Relaxed structures from a DFT study of the reaction O-H* + Cu(hfac)2 → O-Cu(hfac)* + Hhfac (first ligand exchange) on α-cristobalite SiO2(101) with 4.9 single silanols per nm²

They can include metastable forms and reference structures, such as a clean host or a free molecule. Learned potentials proposed many of the starting structures, and made any amorphous part.

A slab (C10CuF12H18O68Si32, net moment 1 μB), relaxed in r2SCAN+rVV10 with the first 40 atoms held:
141
Lattice="12.8567 0 0 -2.0524 12.6918 0 0 0 27.5" pbc="T T F"
H 7.08 2.814 6
H 3.353 5.987 6
H -0.375 9.16 6
H 8.755 12.333 6
H 1.73 0.184 6.474
H 10.859 3.357 6.474
H 7.132 6.53 6.474
H 3.405 9.703 6.474
O 5.86 1.102 7.332
O 2.133 4.275 7.332
O 11.262 7.448 7.332
O 7.535 10.621 7.332
Si 6.589 2.542 7.355
Si 2.862 5.715 7.355
Si -0.866 8.888 7.355
Si 8.264 12.061 7.355
Si 2.254 0.295 7.843
O 9.267 0.518 7.773
Si 11.383 3.467 7.843
O 5.539 3.691 7.773
Si 7.656 6.64 7.843
O 1.812 6.864 7.773
Si 3.929 9.813 7.843
O 10.941 10.037 7.773
O 0 2.816 7.898
O 9.129 5.989 7.898
O 5.402 9.162 7.898
O 1.675 12.335 7.898
Si 5.232 0.017 8.345
O 2.383 1.84 8.29
Si 1.505 3.19 8.345
O 11.512 5.013 8.29
Si 10.634 6.363 8.345
O 7.785 8.186 8.29
Si 6.907 9.536 8.345
O 4.058 11.358 8.29
O 7.806 2.577 8.414
O 4.078 5.75 8.414
O 0.351 8.923 8.414
O 9.481 12.096 8.414
Si 9.105 1.718 8.855
O 10.407 2.675 8.864
Si 5.378 4.892 8.856
O 6.68 5.847 8.864
Si 1.65 8.069 8.86
O 2.957 9.017 8.863
Si 10.776 11.238 8.851
O -0.774 12.189 8.864
O 5.263 0.637 9.834
O 1.524 3.827 9.824
O 10.637 6.989 9.833
O 6.971 10.187 9.81
O 10.539 10.671 10.344
O 8.912 1.147 10.356
O 5.188 4.329 10.36
O 1.45 7.558 10.385
O 0.042 2.168 11.232
O 5.47 8.51 11.166
Si 6.255 9.931 11.219
O 1.712 11.685 11.236
Si 4.58 0.395 11.272
Si 0.839 3.579 11.259
O 9.183 5.336 11.278
Si 9.97 6.753 11.28
O 5.224 11.142 11.492
O 3.583 1.625 11.583
O -0.166 4.802 11.58
O 8.955 7.964 11.619
Si 9.365 1.344 11.9
Si 5.628 4.54 11.907
Si 1.897 7.751 11.933
Si 11.022 10.872 11.876
O -0.365 10.243 12.063
O 10.842 0.754 12.158
O 7.098 3.943 12.184
O 3.384 7.169 12.161
O 9.455 2.906 12.295
O 5.733 6.111 12.278
Si 4.943 7.511 12.336
O -1.698 12.436 12.263
O 5.733 0.381 12.413
Si 12.391 1.13 12.38
O 1.991 3.588 12.391
Si 8.651 4.299 12.415
O 11.137 6.774 12.403
O 1.981 9.3 12.405
O 7.381 9.952 12.376
Si 1.15 10.691 12.392
Si 3.317 2.726 12.743
Si -0.4 5.902 12.748
Si 5.01 12.201 12.7
O 8.314 0.528 12.828
O 4.562 3.756 12.834
Si 8.705 9.098 12.753
O 9.976 10.094 12.837
O 0.867 6.906 12.857
O -0.22 1.83 13.832
O 5.21 8.276 13.759
O 1.321 11.547 13.763
O 8.888 4.968 13.882
H 5.021 10.374 13.946
O 2.964 1.962 14.133
O -0.736 5.143 14.149
H 6.115 8.231 14.11
O 4.794 11.312 14.056
H 3.277 1.051 14.228
H 0.684 1.771 14.175
H 9.8 4.95 14.203
O 8.313 8.4 14.169
H -0.419 4.237 14.251
H 8.72 7.561 14.405
H 1.516 11.102 14.603
F -0.1 9.287 14.864
F 8.196 11.808 15.073
F 5.674 2.842 15.333
F 4.436 5.709 15.463
F 10.34 1.077 15.989
F 0.027 7.456 16.01
C 0.393 8.739 15.989
H 2.266 6.822 16.061
F 6.196 6.8 16.102
C 2.715 7.799 16.139
C 1.917 8.924 16.063
O 2.282 10.144 16.058
H 8.132 1.847 16.186
C 7.869 12.509 16.168
C 7.643 0.895 16.324
C 4.1 7.909 16.312
C 4.905 6.594 16.355
Cu 4.107 10.75 16.387
C 6.351 12.425 16.396
C 6.259 0.859 16.471
C 5.552 2.228 16.522
O 4.767 8.951 16.495
O 5.946 11.256 16.623
O 3.453 12.544 16.55
F 4.264 2.111 16.814
F -0.183 9.356 17.027
F 8.533 11.993 17.206
F 6.124 3.02 17.445
F 4.799 6.043 17.575

A slab (C10CuF12H18O68Si32, net moment 1 μB), relaxed in r2SCAN+rVV10 with the first 40 atoms held:
141
Lattice="12.8567 0 0 -2.0524 12.6918 0 0 0 27.5" pbc="T T F"
H 7.08 2.814 6
H 3.353 5.987 6
H -0.375 9.16 6
H 8.755 12.333 6
H 1.73 0.184 6.474
H 10.859 3.357 6.474
H 7.132 6.53 6.474
H 3.405 9.703 6.474
O 5.86 1.102 7.332
O 2.133 4.275 7.332
O 11.262 7.448 7.332
O 7.535 10.621 7.332
Si 6.589 2.542 7.355
Si 2.862 5.715 7.355
Si -0.866 8.888 7.355
Si 8.264 12.061 7.355
Si 2.254 0.295 7.843
O 9.267 0.518 7.773
Si 11.383 3.467 7.843
O 5.539 3.691 7.773
Si 7.656 6.64 7.843
O 1.812 6.864 7.773
Si 3.929 9.813 7.843
O 10.941 10.037 7.773
O 0 2.816 7.898
O 9.129 5.989 7.898
O 5.402 9.162 7.898
O 1.675 12.335 7.898
Si 5.232 0.017 8.345
O 2.383 1.84 8.29
Si 1.505 3.19 8.345
O 11.512 5.013 8.29
Si 10.634 6.363 8.345
O 7.785 8.186 8.29
Si 6.907 9.536 8.345
O 4.058 11.358 8.29
O 7.806 2.577 8.414
O 4.078 5.75 8.414
O 0.351 8.923 8.414
O 9.481 12.096 8.414
Si 9.101 1.719 8.851
O 10.408 2.67 8.864
Si 5.377 4.891 8.856
O 6.679 5.848 8.864
Si 1.651 8.065 8.856
O 2.953 9.02 8.864
Si 10.78 11.242 8.861
O -0.77 12.191 8.863
O 5.295 0.668 9.809
O 1.537 3.813 9.831
O 10.653 7 9.824
O 6.908 10.161 9.834
O 8.863 1.152 10.344
O 5.186 4.32 10.357
O 1.461 7.504 10.36
O 10.582 10.735 10.387
Si 4.579 0.414 11.219
O 0.039 2.168 11.231
O 9.165 5.345 11.229
O 1.744 11.684 11.17
Si 0.851 3.571 11.268
Si 9.966 6.755 11.258
O 5.453 8.511 11.281
Si 6.241 9.928 11.281
O 3.547 1.624 11.49
O -0.149 4.799 11.574
O 8.965 7.98 11.579
O 5.227 11.139 11.619
Si 9.345 1.357 11.875
Si 5.636 4.517 11.903
Si 1.897 7.714 11.909
Si 11.025 10.93 11.936
O 10.816 0.728 12.06
O 7.113 3.93 12.164
O 3.368 7.118 12.186
O -0.345 10.349 12.169
O 9.482 2.921 12.259
O 5.724 6.08 12.296
O 2.001 9.285 12.282
Si 1.216 10.687 12.341
O 5.707 0.439 12.375
Si 12.33 1.179 12.389
O 2.004 3.561 12.408
Si 8.663 4.307 12.38
O 11.118 6.758 12.392
Si 4.921 7.474 12.417
O 7.408 9.949 12.404
O -1.749 12.479 12.408
Si 3.33 2.684 12.697
Si -0.413 5.896 12.74
Si 8.729 9.079 12.749
O 8.3 0.578 12.836
O 4.585 3.699 12.829
O 0.831 6.927 12.833
Si 4.977 12.274 12.752
O 9.994 10.085 12.859
O 12.497 2.043 13.756
O 8.916 5.007 13.83
O 1.487 11.454 13.763
O 5.158 8.141 13.885
H 3.336 0.859 13.951
O 3.099 1.796 14.051
O -0.758 5.121 14.126
O 8.394 8.318 14.149
H 2.394 11.414 14.11
H -0.47 4.2 14.198
H 9.822 4.949 14.168
H 6.069 8.122 14.208
O 4.585 11.575 14.168
H 8.713 7.412 14.252
H 4.98 10.727 14.394
H -0.169 1.605 14.6
F 9.019 12.493 14.877
F 6.487 2.272 15.084
F 1.886 6.103 15.384
F 0.727 8.938 15.465
F 6.524 4.325 15.774
F 9.158 10.654 16.008
C 9.516 11.939 15.998
O 0.592 0.663 16.064
C 6.143 3.081 16.095
H 4.329 5.089 16.111
H -1.457 10.033 16.074
F 2.474 10.029 16.14
C -1.013 11.013 16.148
C -1.817 12.133 16.069
C 4.63 2.981 16.347
C 3.855 4.133 16.271
C 0.371 11.132 16.321
Cu 2.412 1.282 16.386
C 1.179 9.819 16.369
C 2.476 4.084 16.458
C 1.762 5.446 16.549
O 1.033 12.178 16.496
O 4.245 1.812 16.607
O 1.737 3.069 16.557
F 0.473 5.315 16.832
F 8.938 12.545 17.041
F 6.828 2.705 17.181
F 2.327 6.207 17.502
F 1.053 9.261 17.584

A slab (C10CuF12H18O68Si32, net moment 1 μB), relaxed in r2SCAN+rVV10 with the first 40 atoms held:
141
Lattice="12.8567 0 0 -2.0524 12.6918 0 0 0 27.5" pbc="T T F"
H 7.08 2.814 6
H 3.353 5.987 6
H -0.375 9.16 6
H 8.755 12.333 6
H 1.73 0.184 6.474
H 10.859 3.357 6.474
H 7.132 6.53 6.474
H 3.405 9.703 6.474
O 5.86 1.102 7.332
O 2.133 4.275 7.332
O 11.262 7.448 7.332
O 7.535 10.621 7.332
Si 6.589 2.542 7.355
Si 2.862 5.715 7.355
Si -0.866 8.888 7.355
Si 8.264 12.061 7.355
Si 2.254 0.295 7.843
O 9.267 0.518 7.773
Si 11.383 3.467 7.843
O 5.539 3.691 7.773
Si 7.656 6.64 7.843
O 1.812 6.864 7.773
Si 3.929 9.813 7.843
O 10.941 10.037 7.773
O 0 2.816 7.898
O 9.129 5.989 7.898
O 5.402 9.162 7.898
O 1.675 12.335 7.898
Si 5.232 0.017 8.345
O 2.383 1.84 8.29
Si 1.505 3.19 8.345
O 11.512 5.013 8.29
Si 10.634 6.363 8.345
O 7.785 8.186 8.29
Si 6.907 9.536 8.345
O 4.058 11.358 8.29
O 7.806 2.577 8.414
O 4.078 5.75 8.414
O 0.351 8.923 8.414
O 9.481 12.096 8.414
Si 1.646 8.065 8.849
Si 9.101 1.719 8.852
O 10.408 2.67 8.864
Si 5.376 4.892 8.858
O 6.68 5.847 8.865
O 2.955 9.013 8.867
Si 10.781 11.243 8.857
O -0.769 12.191 8.862
O 5.32 0.664 9.81
O 1.555 3.813 9.831
O 10.651 6.995 9.827
O 6.918 10.122 9.853
O 8.872 1.152 10.346
O 1.392 7.5 10.339
O 5.174 4.341 10.366
O 10.593 10.73 10.379
O 1.833 11.614 11.149
Si 4.628 0.363 11.222
O 0.068 2.141 11.199
O 9.192 5.321 11.237
Si 0.882 3.539 11.268
Si 9.989 6.734 11.272
Si 6.301 9.883 11.325
O 5.507 8.468 11.352
O 3.563 1.542 11.505
O -0.121 4.754 11.602
O 8.989 7.951 11.624
O 5.283 11.093 11.661
Si 9.375 1.344 11.873
Si 5.635 4.49 11.913
Si 1.89 7.661 11.867
Si 11.073 10.923 11.916
O 10.849 0.716 12.038
O 3.356 7.007 12.013
O 7.121 3.908 12.124
O -0.295 10.33 12.112
O 9.499 2.905 12.273
O 2.04 9.219 12.285
Si 1.268 10.632 12.315
O 5.754 0.396 12.378
Si 12.365 1.159 12.365
O 2.036 3.494 12.407
Si 8.666 4.285 12.377
O 5.695 6.034 12.394
O 11.153 6.721 12.39
Si 4.866 7.421 12.404
O 7.47 9.901 12.441
O -1.695 12.472 12.391
Si 3.356 2.614 12.703
O 8.346 0.555 12.841
O 4.61 3.628 12.828
Si -0.388 5.858 12.758
O 0.86 6.886 12.838
Si 8.814 9.061 12.798
Si 5.029 12.245 12.773
O 10.055 10.099 12.855
O -0.322 2.027 13.732
O 1.514 11.405 13.739
O 8.852 4.982 13.837
H 3.339 0.78 13.922
O 4.949 8.165 13.853
O 3.152 1.724 14.062
H 2.408 11.357 14.115
H -0.45 4.176 14.219
H 9.751 4.993 14.194
O -0.718 5.104 14.157
O 8.713 8.354 14.248
O 4.646 11.57 14.204
H 8.482 7.42 14.272
H 5.104 10.76 14.454
H -0.107 1.591 14.57
H 4.505 7.75 14.597
F 8.993 12.532 14.825
F 6.668 2.143 15.03
F 2.312 5.7 15.021
F 0.513 8.803 15.244
H 11.21 9.982 15.941
C 9.458 12.008 15.974
C -1.864 12.101 16.031
O 0.627 0.605 16.056
F 2.293 9.731 16.058
F 9.017 10.754 16.055
C -1.136 10.926 16.058
C 0.976 9.588 16.226
C 0.25 10.948 16.241
C 6.392 2.544 16.283
H 4.783 4.704 16.282
C 2.223 5.294 16.306
Cu 2.484 1.092 16.375
C 4.206 3.798 16.38
C 2.818 3.878 16.426
C 4.865 2.576 16.466
O 1.977 2.943 16.498
F 6.95 3.749 16.459
O 0.973 11.941 16.474
O 4.353 1.442 16.635
F 0.956 5.341 16.679
F 10.981 0.017 16.983
F 2.918 6.181 17.043
F 6.963 1.69 17.131
F 0.774 8.951 17.391

A slab (C10CuF12H18O68Si32, net moment 1 μB), relaxed in r2SCAN+rVV10 with the first 40 atoms held:
141
Lattice="12.8567 0 0 -2.0524 12.6918 0 0 0 27.5" pbc="T T F"
H 7.08 2.814 6
H 3.353 5.987 6
H -0.375 9.16 6
H 8.755 12.333 6
H 1.73 0.184 6.474
H 10.859 3.357 6.474
H 7.132 6.53 6.474
H 3.405 9.703 6.474
O 5.86 1.102 7.332
O 2.133 4.275 7.332
O 11.262 7.448 7.332
O 7.535 10.621 7.332
Si 6.589 2.542 7.355
Si 2.862 5.715 7.355
Si -0.866 8.888 7.355
Si 8.264 12.061 7.355
Si 2.254 0.294 7.843
O 9.266 0.518 7.774
Si 11.383 3.467 7.843
O 5.539 3.691 7.774
Si 7.656 6.64 7.843
O 1.812 6.864 7.774
Si 3.929 9.813 7.843
O 10.942 10.037 7.774
O 0 2.816 7.898
O 9.129 5.989 7.898
O 5.402 9.162 7.898
O 1.675 12.335 7.898
Si 5.232 0.017 8.345
O 2.383 1.84 8.29
Si 1.505 3.19 8.345
O 11.512 5.013 8.29
Si 10.634 6.363 8.345
O 7.785 8.186 8.29
Si 6.907 9.536 8.345
O 4.058 11.358 8.29
O 7.806 2.577 8.414
O 4.078 5.75 8.414
O 0.351 8.923 8.414
O 9.48 12.096 8.414
Si 9.104 1.721 8.844
O 10.409 2.672 8.866
Si 5.38 4.89 8.854
O 6.679 5.85 8.863
Si 1.649 8.066 8.861
O 2.954 9.018 8.863
Si 10.774 11.238 8.851
O -0.774 12.188 8.867
O 5.285 0.654 9.821
O 1.545 3.8 9.84
O 10.664 7.013 9.82
O 6.914 10.167 9.832
O 8.885 1.143 10.335
O 10.517 10.683 10.344
O 5.225 4.298 10.351
O 1.451 7.525 10.372
O 9.24 5.317 11.213
O 1.779 11.668 11.222
Si 4.603 0.399 11.252
O 0.113 2.134 11.277
Si 0.916 3.542 11.301
Si 10.008 6.743 11.262
O 5.482 8.517 11.288
Si 6.274 9.927 11.291
O 3.57 1.601 11.552
O -0.098 4.753 11.64
O 8.975 7.929 11.622
O 5.274 11.145 11.653
Si 9.42 1.341 11.846
Si 5.706 4.51 11.885
Si 1.929 7.713 11.913
Si 11.054 10.833 11.862
O 10.874 0.668 12.016
O -0.326 10.202 11.95
O 3.402 7.096 12.119
O 9.575 2.901 12.234
O 7.187 3.923 12.157
O 5.78 6.077 12.248
O 2.024 9.268 12.348
Si 1.181 10.643 12.336
O -1.673 12.383 12.318
O 5.758 0.44 12.387
Si 12.402 1.075 12.359
O 2.073 3.53 12.433
Si 8.744 4.281 12.362
O 11.174 6.746 12.382
Si 4.947 7.453 12.398
O 7.452 9.943 12.401
O 8.368 0.607 12.832
Si 3.413 2.677 12.758
O 4.682 3.684 12.83
Si -0.363 5.891 12.76
Si 8.756 9.058 12.765
O 10.047 10.031 12.841
Si 5.04 12.305 12.754
O 0.896 6.898 12.858
O -0.29 1.826 13.793
O 9.02 4.956 13.823
O 1.287 11.339 13.793
O 5.126 8.08 13.883
H 1.122 12.288 13.895
O 3.244 1.814 14.118
H 9.95 4.952 14.101
O -0.745 5.177 14.177
O 8.403 8.36 14.19
O 4.738 11.692 14.232
H 6.005 8.04 14.279
H -0.347 4.316 14.355
H 8.828 7.522 14.398
H 12.434 1.306 14.59
H 5.378 11.088 14.623
H 3.822 1.952 14.882
F 6.12 5.075 15.092
F 10.397 0.721 15.482
F 10.346 2.874 15.719
F 4.249 4.151 15.691
H 8.147 3.755 15.755
C 6.229 2.842 15.933
C 7.618 2.83 15.921
F -0.337 9.925 15.868
F -0.45 12.091 15.897
O 5.447 1.851 16.004
C 5.552 4.227 15.959
C 8.327 1.655 16.158
C 9.862 1.721 16.203
Cu 6.02 0.013 16.329
O 7.877 0.51 16.409
O 2.109 12.282 16.401
C 0.112 11.027 16.475
C 1.651 11.112 16.471
C 2.358 9.924 16.642
F 5.667 8.574 16.691
H 1.825 8.986 16.652
F 3.759 7.546 16.762
C 3.73 9.937 16.854
O 4.504 10.933 16.866
F 5.688 4.753 17.188
C 4.432 8.613 17.203
F 10.293 1.591 17.462
F -0.312 10.989 17.754
F 4.542 8.508 18.538

A slab (H16O64Si32), relaxed in r2SCAN+rVV10 with the first 40 atoms held:
112
Lattice="12.8567 0 0 -2.0524 12.6918 0 0 0 27.5" pbc="T T F"
H 7.08 2.814 6
H 3.353 5.987 6
H -0.375 9.16 6
H 8.755 12.333 6
H 1.73 0.184 6.474
H 10.859 3.357 6.474
H 7.132 6.53 6.474
H 3.405 9.703 6.474
O 5.86 1.102 7.332
O 2.133 4.275 7.332
O 11.262 7.448 7.332
O 7.535 10.621 7.332
Si 6.589 2.542 7.355
Si 2.862 5.715 7.355
Si -0.866 8.888 7.355
Si 8.264 12.061 7.355
Si 2.254 0.294 7.843
O 9.266 0.518 7.774
Si 11.383 3.467 7.843
O 5.539 3.691 7.774
Si 7.656 6.64 7.843
O 1.812 6.864 7.774
Si 3.929 9.813 7.843
O 10.942 10.037 7.774
O 0 2.816 7.898
O 9.129 5.989 7.898
O 5.402 9.162 7.898
O 1.675 12.335 7.898
Si 5.232 0.017 8.345
O 2.383 1.84 8.29
Si 1.505 3.19 8.345
O 11.512 5.013 8.29
Si 10.634 6.363 8.345
O 7.785 8.186 8.29
Si 6.907 9.536 8.345
O 4.058 11.358 8.29
O 7.806 2.577 8.414
O 4.078 5.75 8.414
O 0.351 8.923 8.414
O 9.48 12.096 8.414
Si 9.102 1.719 8.846
O 10.409 2.67 8.865
Si 5.38 4.893 8.85
O 6.68 5.85 8.863
Si 1.65 8.066 8.857
O 2.953 9.019 8.864
Si 10.776 11.239 8.852
O -0.774 12.191 8.866
O 5.264 0.639 9.832
O 1.545 3.795 9.842
O 10.675 7.013 9.819
O 6.916 10.179 9.825
O 8.874 1.142 10.333
O 5.212 4.31 10.348
O 1.453 7.504 10.36
O 10.549 10.683 10.352
O 9.265 5.305 11.211
Si 4.622 0.391 11.286
O 0.119 2.128 11.293
Si 0.913 3.54 11.301
Si 10.022 6.736 11.262
O 5.49 8.52 11.266
Si 6.274 9.936 11.284
O 1.759 11.681 11.278
O 3.605 1.606 11.616
O -0.104 4.747 11.638
O 8.983 7.917 11.616
O 5.265 11.139 11.65
Si 9.411 1.33 11.844
Si 5.723 4.536 11.868
Si 1.949 7.688 11.894
Si 11.063 10.829 11.88
O 10.871 0.655 11.985
O -0.316 10.206 12.02
O 7.193 3.916 12.108
O 3.423 7.065 12.09
O 9.579 2.89 12.231
O 5.825 6.1 12.238
O 2.053 9.245 12.313
O -1.677 12.381 12.343
O 5.779 0.404 12.411
Si 12.386 1.065 12.358
O 2.072 3.539 12.432
Si 8.746 4.269 12.35
O 11.187 6.748 12.383
Si 4.96 7.459 12.377
O 7.462 9.937 12.38
Si 1.206 10.616 12.375
O 8.381 0.593 12.839
Si 3.435 2.731 12.765
O 4.682 3.756 12.832
Si -0.353 5.889 12.76
O 0.916 6.883 12.847
Si 8.756 9.048 12.755
O 10.045 10.023 12.843
Si 5.07 12.272 12.8
O 12.506 1.809 13.807
O 8.971 4.949 13.815
O 5.096 8.09 13.864
O 1.397 11.222 13.869
H 1.203 12.153 14.023
H 9.881 4.932 14.144
O 3.292 1.967 14.199
O -0.716 5.178 14.182
H 5.987 8.255 14.196
O 8.404 8.339 14.176
H -0.311 4.319 14.348
H 8.717 7.439 14.313
O 4.956 11.64 14.281
H 4.268 10.987 14.436
H 12.429 1.266 14.594
H 3.918 2.212 14.882

A slab (H16O64Si32), relaxed in r2SCAN+rVV10 with the first 40 atoms held:
112
Lattice="12.8567 0 0 -2.0524 12.6918 0 0 0 27.5" pbc="T T F"
H 7.08 2.814 6
H 3.353 5.987 6
H -0.375 9.16 6
H 8.755 12.333 6
H 1.73 0.184 6.474
H 10.859 3.357 6.474
H 7.132 6.53 6.474
H 3.405 9.703 6.474
O 5.86 1.102 7.332
O 2.133 4.275 7.332
O 11.262 7.448 7.332
O 7.535 10.621 7.332
Si 6.589 2.542 7.355
Si 2.862 5.715 7.355
Si -0.866 8.888 7.355
Si 8.264 12.061 7.355
Si 2.254 0.294 7.843
O 9.266 0.518 7.774
Si 11.383 3.467 7.843
O 5.539 3.691 7.774
Si 7.656 6.64 7.843
O 1.812 6.864 7.774
Si 3.929 9.813 7.843
O 10.942 10.037 7.774
O 0 2.816 7.898
O 9.129 5.989 7.898
O 5.402 9.162 7.898
O 1.675 12.335 7.898
Si 5.232 0.017 8.345
O 2.383 1.84 8.29
Si 1.505 3.19 8.345
O 11.512 5.013 8.29
Si 10.634 6.363 8.345
O 7.785 8.186 8.29
Si 6.907 9.536 8.345
O 4.058 11.358 8.29
O 7.806 2.577 8.414
O 4.078 5.75 8.414
O 0.351 8.923 8.414
O 9.48 12.096 8.414
Si 9.102 1.719 8.846
O 10.409 2.67 8.865
Si 5.38 4.893 8.85
O 6.68 5.85 8.863
Si 1.649 8.066 8.857
O 2.953 9.019 8.864
Si 10.776 11.238 8.852
O -0.774 12.19 8.866
O 5.266 0.637 9.832
O 1.545 3.793 9.843
O 10.677 7.013 9.819
O 6.917 10.179 9.825
O 8.874 1.142 10.333
O 5.211 4.312 10.348
O 1.454 7.507 10.361
O 10.542 10.682 10.35
O 9.271 5.299 11.207
Si 4.626 0.387 11.288
O 0.122 2.122 11.294
Si 0.915 3.535 11.303
Si 10.024 6.731 11.261
O 5.495 8.514 11.262
Si 6.277 9.931 11.283
O 1.765 11.675 11.279
O 3.609 1.601 11.619
O -0.103 4.741 11.641
O 8.983 7.909 11.616
O 5.266 11.132 11.653
Si 9.412 1.328 11.845
Si 5.724 4.534 11.869
Si 1.949 7.688 11.896
Si 11.062 10.823 11.876
O 10.872 0.653 11.984
O -0.316 10.2 12.001
O 7.195 3.915 12.104
O 3.424 7.067 12.09
O 9.581 2.887 12.234
O 5.823 6.097 12.243
Si 8.748 4.267 12.348
O 2.051 9.244 12.322
O -1.677 12.374 12.343
O 5.784 0.399 12.413
Si 12.387 1.06 12.358
O 2.075 3.533 12.433
O 11.189 6.744 12.383
Si 4.962 7.459 12.376
O 7.466 9.931 12.379
Si 1.201 10.614 12.373
O 8.382 0.591 12.839
Si 3.437 2.727 12.768
O 4.686 3.749 12.833
Si -0.351 5.885 12.761
O 0.919 6.878 12.847
Si 8.758 9.041 12.755
O 10.049 10.014 12.841
Si 5.075 12.265 12.802
O 12.509 1.803 13.807
O 8.972 4.952 13.811
O 5.101 8.098 13.86
O 1.369 11.223 13.868
H 1.178 12.155 14.018
H 9.88 4.931 14.143
O 3.288 1.971 14.205
O -0.716 5.177 14.184
H 5.994 8.24 14.197
O 8.406 8.331 14.176
H 8.719 7.43 14.309
O 4.965 11.632 14.283
H -0.307 4.322 14.357
H 4.34 10.916 14.419
H 12.43 1.261 14.594
H 3.955 2.169 14.865

A slab (C5CuF6H16O66Si32, net moment 1 μB), relaxed in r2SCAN+rVV10 with the first 40 atoms held:
126
Lattice="12.8567 0 0 -2.0524 12.6918 0 0 0 27.5" pbc="T T F"
H 7.08 2.814 6
H 3.353 5.987 6
H -0.375 9.16 6
H 8.755 12.333 6
H 1.73 0.184 6.474
H 10.859 3.357 6.474
H 7.132 6.53 6.474
H 3.405 9.703 6.474
O 5.86 1.102 7.332
O 2.133 4.275 7.332
O 11.262 7.448 7.332
O 7.535 10.621 7.332
Si 6.589 2.542 7.355
Si 2.862 5.715 7.355
Si -0.866 8.888 7.355
Si 8.264 12.061 7.355
Si 2.254 0.295 7.843
O 9.267 0.518 7.773
Si 11.383 3.467 7.843
O 5.539 3.691 7.773
Si 7.656 6.64 7.843
O 1.812 6.864 7.773
Si 3.929 9.813 7.843
O 10.941 10.037 7.773
O 0 2.816 7.898
O 9.129 5.989 7.898
O 5.402 9.162 7.898
O 1.675 12.335 7.898
Si 5.232 0.017 8.345
O 2.383 1.84 8.29
Si 1.505 3.19 8.345
O 11.512 5.013 8.29
Si 10.634 6.363 8.345
O 7.785 8.186 8.29
Si 6.907 9.536 8.345
O 4.058 11.358 8.29
O 7.806 2.577 8.414
O 4.078 5.75 8.414
O 0.351 8.923 8.414
O 9.481 12.096 8.414
Si 9.107 1.72 8.854
O 10.408 2.676 8.864
Si 5.379 4.895 8.854
O 6.682 5.848 8.863
Si 1.65 8.065 8.853
O 2.953 9.02 8.863
Si 10.777 11.236 8.852
O -0.775 12.19 8.864
O 5.22 0.625 9.845
O 1.523 3.834 9.821
O 10.655 7.01 9.821
O 6.963 10.182 9.816
O 1.459 7.483 10.348
O 10.551 10.659 10.342
O 8.925 1.155 10.359
O 5.197 4.348 10.364
O 0.088 2.16 11.247
O 9.215 5.339 11.237
O 5.447 8.538 11.195
Si 6.26 9.938 11.235
Si 4.57 0.429 11.311
Si 0.852 3.589 11.262
Si 9.986 6.764 11.262
O 1.698 11.732 11.362
O 5.251 11.165 11.524
O -0.179 4.79 11.59
O 8.955 7.962 11.596
O 3.613 1.683 11.652
Si 9.404 1.362 11.894
Si 5.672 4.582 11.896
Si 1.923 7.71 11.885
Si 11.048 10.846 11.872
O 10.876 0.762 12.148
O 3.402 7.108 12.133
O -0.352 10.196 12.065
O 7.137 3.963 12.151
O 9.497 2.924 12.288
O 5.797 6.151 12.27
O 2.034 9.271 12.257
O -1.671 12.412 12.251
O 5.766 0.427 12.414
Si 12.433 1.111 12.38
O 2.008 3.634 12.389
Si 8.688 4.317 12.387
O 11.144 6.79 12.39
Si 4.941 7.516 12.354
O 7.391 9.944 12.39
Si 1.164 10.631 12.442
Si -0.395 5.916 12.737
Si 8.719 9.084 12.743
Si 5.042 12.251 12.7
O 8.356 0.557 12.835
Si 3.349 2.821 12.781
O 0.882 6.903 12.829
O 9.984 10.084 12.831
O 4.614 3.828 12.855
O -0.182 1.782 13.846
O 8.928 5.014 13.843
O 5.165 8.261 13.796
O 1.283 11.188 13.936
H 5.027 10.494 14.093
O 4.778 11.431 14.098
H 0.721 1.726 14.189
O 2.998 2.176 14.224
H 9.839 4.98 14.169
O -0.752 5.193 14.154
H 6.055 8.178 14.167
O 8.363 8.359 14.158
H -0.349 4.335 14.327
H 8.724 7.478 14.308
H 3.702 1.716 14.705
F 6.875 2.697 14.879
Cu 2.562 11.503 15.132
O 5.027 0.653 15.479
C 6.357 2.479 16.094
C 5.997 0.991 16.22
F 5.261 3.234 16.224
O 3.536 10.839 16.578
F 7.248 2.869 17.009
C 6.749 0.175 17.053
C 4.425 11.505 17.171
F 5.98 9.758 17.348
H 7.558 0.604 17.621
C 5.3 10.641 18.093
F 6.183 11.367 18.786
F 4.544 9.964 18.959
